First-principles data

zero-bias MIM junction of FE Hf0.5Zr0.5O2(001) (Pca2_1) with W(110) on both sides, 8 cation planes thick, ordered alloy, bcc W strained to fit the film, abrupt single-domain model, polarization counted from cubic fluorite, with Ti in place of all the outermost cations at its top interface, polarized away from the top interface; r2SCAN+rVV10 (remark: not checked against measurements); out-of-plane zero-field polarization of the structure at the film center, relative to cubic fluorite 56.6 μC/cm2; electric displacement field (D) at the film midplane 57.1 μC/cm2; out-of-plane strain ε_33 at the film's midplane (reference: bulk at the same in-plane lattice) -0.3 %; mean out-of-plane polar cation–anion displacement δ_z in the bulk crystal 0.29 Å
short-circuited HfN(111)/wz-Al0.67Sc0.33N(0001)/HfN(111) heterostructure with each electrode terminated by its N plane, 8-cation-plane alloy slab with ordered zigzag chains of the minor cation, HfN in the NaCl structure epitaxially strained to the slab, atomically abrupt contacts, no domain walls; r2SCAN+rVV10 (remark: not checked against measurements; an electrode reconstructed); polarization along the film normal for the mid-film geometry at zero electric field, with respect to the layered hexagonal structure 101.4 μC/cm2; electric displacement field (D) at the film midplane 99.0 μC/cm2; out-of-plane strain ε_33 at the film's midplane (reference: bulk at the same in-plane lattice) -0.5 %
a shorted capacitor of polar (Pca21) Hf0.5Zr0.5O2 (111) between Ru(0001) electrodes, 6 cation planes thick, ordered alloy, at -1% biaxial strain, hcp Ru strained to fit the film, abrupt single-domain model, polarization counted from cubic fluorite; r2SCAN+rVV10 (remark: not checked against measurements); out-of-plane zero-field polarization of the structure at the film center, relative to cubic fluorite 36.7 μC/cm2; electric displacement field (D) at the film midplane 37.4 μC/cm2; out-of-plane strain ε_33 at the film's midplane (reference: bulk at the same in-plane lattice) 0.0 %; mean out-of-plane polar cation–anion displacement δ_z in the bulk crystal 0.18 Å
short-circuited TaN(111)/wz-Ga0.67Sc0.33N(0001)/TaN(111) heterostructure with each electrode terminated by its N plane, 8-cation-plane alloy slab with ordered zigzag chains of the minor cation, TaN in the NaCl structure epitaxially strained to the slab, atomically abrupt contacts, no domain walls; r2SCAN+rVV10 (remark: not checked against measurements; the electrode is strained by up to 6.5%; an electrode reconstructed); polarization along the film normal for the mid-film geometry at zero electric field, with respect to the layered hexagonal structure 114.7 μC/cm2; electric displacement field (D) at the film midplane 113.7 μC/cm2; out-of-plane strain ε_33 at the film's midplane (reference: bulk at the same in-plane lattice) 0.2 %
short-circuited CoSi2(111)/wz-Al0.75Y0.25N(0001)/CoSi2(111) heterostructure with each electrode terminated by its Si plane, 8 cation planes thick, ordered alloy with zigzag chains of the rarer cation, fluorite-type CoSi2 strained to fit the film, abrupt single-domain model; r2SCAN+rVV10 (remark: not checked against measurements; an electrode reconstructed); polarization along the film normal for the mid-film geometry at zero electric field, with respect to the layered hexagonal structure 116.3 μC/cm2; electric displacement field (D) at the film midplane 117.8 μC/cm2; out-of-plane strain ε_33 at the film's midplane (reference: bulk at the same in-plane lattice) 0.2 %
a shorted capacitor of wurtzite AlN (0001) between Ta-ended TaC(111) electrodes, 8 cation planes thick, rock-salt TaC strained to fit the film, abrupt single-domain model; r2SCAN+rVV10 (remark: not checked against measurements); polarization along the film normal for the mid-film geometry at zero electric field, with respect to the layered hexagonal structure 132.7 μC/cm2; electric displacement field (D) at the film midplane 130.6 μC/cm2; out-of-plane strain ε_33 at the film's midplane (reference: bulk at the same in-plane lattice) -0.3 %; mean out-of-plane polar cation–anion displacement δ_z in the bulk crystal 0.59 Å
zero-bias MIM junction of FE Hf0.5Zr0.5O2(001) (Pca2_1) with Mo(110) on both sides, thickness: 8 cation planes, alloy: ordered, electrodes: bcc Mo strained to the film, model: abrupt, single-domain, P reference: cubic fluorite, top interface: 100% Y on the outermost cation sites and 1/2 O removed per site, P direction: bottom to top; r2SCAN+rVV10 (remark: not checked against measurements); out-of-plane zero-field polarization of the structure at the film center, relative to cubic fluorite 48.6 μC/cm2; electric displacement field (D) at the film midplane 46.9 μC/cm2; out-of-plane strain ε_33 at the film's midplane (reference: bulk at the same in-plane lattice) 0.2 %; mean out-of-plane polar cation–anion displacement δ_z in the bulk crystal 0.29 Å
slab of Pca2_1 Hf0.5Zr0.5O2(001) in contact on both sides with the Si face of short-circuited CoSi2(001) electrodes, t = 10 cation layers, ordered alloy, fluorite CoSi2 strain-matched to the film, abrupt monodomain model, P = 0 for cubic fluorite; r2SCAN+rVV10 (remark: not checked against measurements; the electrode is strained by up to 5.1%); out-of-plane zero-field polarization of the structure at the film center, relative to cubic fluorite 55.0 μC/cm2; electric displacement field (D) at the film midplane 54.9 μC/cm2; out-of-plane strain ε_33 at the film's midplane (reference: bulk at the same in-plane lattice) 0.0 %
wurtzite Al0.67Sc0.33N(0001) film sandwiched between two Pt(111) electrodes under short-circuit boundary conditions, 8 cation planes thick, ordered alloy with zigzag chains of the rarer cation, fcc Pt strained to fit the film, abrupt single-domain model, with Al in place of all the outermost cations at its top interface, polarized away from the top interface; r2SCAN+rVV10 (remark: not checked against measurements); polarization along the film normal for the mid-film geometry at zero electric field, with respect to the layered hexagonal structure 107.5 μC/cm2; electric displacement field (D) at the film midplane 108.1 μC/cm2; out-of-plane strain ε_33 at the film's midplane (reference: bulk at the same in-plane lattice) 0.2 %; mean out-of-plane polar cation–anion displacement δ_z in the bulk crystal 0.50 Å
a shorted capacitor of wurtzite Al0.75Sc0.25N (0001) between C-ended TaC(111) electrodes, 8 cation planes thick, ordered alloy with zigzag chains of the rarer cation, rock-salt TaC strained to fit the film, abrupt single-domain model; r2SCAN+rVV10 (remark: not checked against measurements); polarization along the film normal for the mid-film geometry at zero electric field, with respect to the layered hexagonal structure 120.2 μC/cm2; electric displacement field (D) at the film midplane 122.2 μC/cm2; out-of-plane strain ε_33 at the film's midplane (reference: bulk at the same in-plane lattice) 0.3 %; mean out-of-plane polar cation–anion displacement δ_z in the bulk crystal 0.55 Å
a shorted capacitor of polar (Pca21) ZrO2 (111) between W-ended WN(0001) electrodes, 6 cation planes thick, NiAs-type WN strained to fit the film, abrupt single-domain model, polarization counted from cubic fluorite; r2SCAN+rVV10 (remark: not checked against measurements); out-of-plane zero-field polarization of the structure at the film center, relative to cubic fluorite 40.0 μC/cm2; electric displacement field (D) at the film midplane 42.1 μC/cm2; out-of-plane strain ε_33 at the film's midplane (reference: bulk at the same in-plane lattice) -0.2 %; mean out-of-plane polar cation–anion displacement δ_z in the bulk crystal 0.17 Å
a shorted capacitor of wurtzite GaN (0001) between O-ended RuO2(101) electrodes, 8 cation planes thick, rutile RuO2 strained to fit the film, single domain; r2SCAN+rVV10 (remark: not checked against measurements; the electrode is strained by up to 5.2%; an electrode reconstructed; an interface reacted); polarization along the film normal for the mid-film geometry at zero electric field, with respect to the layered hexagonal structure 131.7 μC/cm2; electric displacement field (D) at the film midplane 129.4 μC/cm2; out-of-plane strain ε_33 at the film's midplane (reference: bulk at the same in-plane lattice) -0.3 %